* PbSrZr2O6 (P4/mmm): DFT (r2SCAN) E_f -3.15 eV per atom
* In3GaSe4 (P3m1): PET-OMAD-S+D3(BJ) (machine-learned potential) E_f -0.43 eV per atom
* NiFe (R-3m): WC (remark: doubtful: it includes the strain energy of another functional's geometry) E_f 0.02 eV per atom
* ReNiP (P-62m): DFT-PBE E_f -0.28 eV per atom
* Co4SiSb2 (I4/mcm): DFT-PBE E_f -0.15 eV per atom
* BaCa2S3 (P-3m1): AM05 (remark: doubtful: it includes the strain energy of another functional's geometry) E_f -2.02 eV per atom
* Li3SbO4 (P-43m): DFT-PBE E_f -1.46 eV per atom
* Hf3Mo2CrN6 (P3m1): DFT (r2SCAN) (remark: not the ground state; doubtful: it includes the strain energy of another functional's geometry) E_f -0.96 eV per atom
* Y2Sc3Ga2N7 (Imm2): DFT-PBE E_f -1.22 eV per atom
* PbSnPSb (R3m): r2SCAN+D3(BJ) (remark: doubtful: it includes the strain energy of another functional's geometry) E_f 0.08 eV per atom
* BaGdFe4O7 (P21): PBE+U E_f -2.23 eV per atom
* IrRhAl2 (P4/mmm): DFT (LDA) E_f -1.08 eV per atom
* B3AlP2As2 (R3m): TPSS (remark: doubtful: it includes the strain energy of another functional's geometry) E_f -0.08 eV per atom
* InGaS2, ultrathin sheet: DFT-PBEsol E_f -0.56 eV per atom
* SnGeSeTe (R3m): rVV10 E_f -0.29 eV per atom
* SrZrCo4Ge4 (C2/m): DFT-PBE (remark: doubtful: it includes the strain energy of another functional's geometry) E_f -0.35 eV per atom